Calculated properties

crystal & space group & case & theory & remark & result \\
\hline
zinc blende boron phosphide & - & F_P defect & r2SCAN with HSE06 band edges & such peaks were too low in GaN & peak emission energy E_em for electron capture at charge +1 (if radiative) 1.04 eV \\
amorphous Ga₂O₃ & - & O atom (neighbours Ga at 1.86 Å (which has 4 O), Ga at 1.87 Å (4 O), Ga at 1.89 Å (5 O)), defect-free, melt-quenched sample 1, broadened by 1 eV, energy scale aligned to the experimental peak of ZnO & LAK with a full core hole on r2SCAN geometries & not checked against measurements; a learned potential made the glass & height of the only peak in the O K-edge absorption cross-section 1.18 Mb \\
Si-O bond-breaking step in wet etching of low-k OSG (modeled by the Si(CH₃)₃-OSiH₃ cluster) by HF plus H₃O⁺ in water & - & reactants plus 3 explicit H2O, preformed etchant complex conc. 1 M, direct non-adduct route & LC-ωPBE-D3(BJ)/SMD//B3LYP-D4 & this method missed its lab check & largest free energy barrier at 25 °C measured from the reactants or any preceding minimum 83.8 kJ mol⁻¹; base-10 logarithm of the per-bond Eyring rate in s⁻¹ at 25 °C and a pre-associated etchant concentration of 1 mol L⁻¹ -1.9 \\
CaGa2Al2 & I4/mmm & r2SCAN structure & r2SCAN & - & Sharvin conductance per unit area through the (001) plane 0.289 ×10¹⁵ S/m²; Sharvin conductance per unit area through the (100) plane 0.457 ×10¹⁵ S/m²; Sharvin conductance per unit area through the (110) plane 0.462 ×10¹⁵ S/m²; Sharvin conductance per unit area through the (101) plane 0.434 ×10¹⁵ S/m²; Sharvin conductance per unit area through the (111) plane 0.453 ×10¹⁵ S/m² \\
heavily Ga-doped Si₃Ge (P-4m2) with 6.25% substitution on the Ge sublattice (7.5×10²⁰ cm⁻³) & - & atomically ordered alloy, neutral dopants on a regular lattice, r2SCAN cell of the dopant-free crystal, SOC off & HSE06 on r2SCAN geometries & not checked against measurements & Fermi level position below the valence band maximum of the undoped host at the same hole concentration with a jellium background 0.295 eV \\
a-In-Zn-O (cation ratio In:Zn = 2:1) & - & O vacancy holding one H (charge +1) & r2SCAN & not checked against measurements; a learned potential made the glass; without the cell's charged background, about 0.2 eV higher per unit of positive charge; with the core hole its sign may differ; some sites include a lasting rearrangement of the glass & initial-state O 1s binding energy shift (averaged over O atoms within 4 Å of the defect, relative to the same atoms in the defect-free structure, mean of 6 sites) 0.07 eV; minimum over 6 defect sites of the mean initial-state O 1s core-level binding-energy shift of O atoms within 4 Å of the defect, relative to the same atoms without the defect -0.06 eV; O 1s core-level shift ΔE_B in the initial-state approximation, averaged over all O within 4 Å of the defect and referenced to those atoms without the defect (highest value among 6 sites) 0.12 eV \\
m-hafnia & - & V_Hf defect, N↑ − N↓ equivalent to 0 μB at q = -2 and 1 μB at q = -3, higher-lying local minimum at q = -3 & r2SCAN & one charge is never the lowest (negative U); one vibration describes it poorly; such values missed their lab check & effective vibrational quantum ħΩ at charge -2 along the generalized coordinate Q between charge states -2 and -3 64 meV; effective vibrational quantum ħΩ at charge -3 along the generalized coordinate Q between charge states -2 and -3 31 meV \\
niobium & Im3̄m, No. 229 & Si_Nb defect & r2SCAN & not checked against measurements & Si defect formation energy (reference: elemental bulk Si) -1.18 eV \\
4H-silicon carbide & - & V_Si–Ti_Si, 4H polytype, charge -3, spin 1/2, on the hexagonal site of Si and the quasi-cubic site of Si, about C1 symmetry, nucleus: C with 4 Si at 1.88 to 1.91 Å, 2.92 Å from the atom with the most spin & DD-PBE0 on HSE06 geometries & - & A_iso(¹³C) 16.9 MHz; ¹³C anisotropic hyperfine parameter b (A∥ = a + 2b) 3.62 MHz; Voronoi spin population of the atom 0.034 electrons \\
gaseous Rh(OAc)3⁺ & - & doublet, cation of: tris(acetato)rhodium & ωB97X-D3(BJ) & - & net atomic charge of rhodium in the Hirshfeld scheme 0.83 e; Hirshfeld charge on each acetato ligand 0.06 e; Hirshfeld atomic spin population of rhodium 0.82; Hirshfeld spin population on each acetato ligand 0.06 \\
amorphous InGaZnO4 of low density (5.24 g/cm³) & - & O atom (neighbours Ga at 1.87 Å (which has 4 O), Zn at 1.89 Å (4 O), In at 2.12 Å (5 O)), defect-free, quenched sample 1, 1 eV broadening, energy scale calibrated to ZnO's measured peak & r2SCAN with a full core hole & such values missed their lab check; a learned potential made the glass & photon energy at which the O K-edge absorption cross section first reaches 0.25 Mb 531.82 eV; absorption-weighted mean photon energy ⟨E⟩ at the O K edge from 528 to 548 eV 538.63 eV; X-ray absorption peak energy E_p (O K edge, 1st of 3 peaks) 533.6 eV; O K-edge absorption peak energy (2nd of 3 peaks) 537.0 eV; hν at O K-edge XAS peak 3 of 3 545.9 eV \\
fluorinated wurtzite ZnO(101̄0) with 11.9 F/nm² & - & reaction Zn(CF3COO)* + F* → Zn vacancy + ZnF(CF3COO)(g) at a top Zn atom (originally bonded to 4 F and 1 O), lateral cell area of 1.34 nm² & r2SCAN+rVV10 & not checked against measurements; the surface is metastable, as it has a lower form & energy change on desorption of the etch product 2.98 eV \\
H-transfer step N₂H₄(ad) + hfac(ad) → NH₂NH(ad) + hfacH(ad) on the (111) facet of Ir & - & Hhfac: hexafluoroacetylacetone (enol), hfac: hexafluoroacetylacetonate & RPBE//rev-vdW-DF2 & a lower minimum lies just before the saddle & E_a relative to separately adsorbed reactants 0.04 eV \\
clean RuAl(110) slab & - & surface Al atom (bonded to 6 Ru and 4 Al, and to Cl and Nb of the adsorbate; level with the adsorbate-free surface's top heavy atom) beside reacted NbCl5 (split into Cl3Nb (on Al and Ru) and 2 × Cl (on Al and Ru)), surface coverage 1.00 nm⁻² & RPBE ΔSCF on r2SCAN+rVV10 geometries & its lab check passed, but had no case like this; other products may be lower & Al 2p3/2 core-level shift with respect to the substrate line 0.80 eV \\
(301)[010] symmetric tilt GB in C11b-structured WSi₂ & - & - & PBEsol & not checked against measurements & grain boundary energy 1.873 J/m2 \\
a bilayer of α-In2Se3-type Ga2S3 (fourfold side down) in AbBcA CbBaC stacking & - & sites lettered from the bottom, anions in capitals & optB86b-vdW & not checked against measurements; sensitive to the choice of valence shells & energy relative to AbBcA BaAcB stacking 1.88 meV per unit cell; interlayer distance between facing atomic planes 3.103 Å \\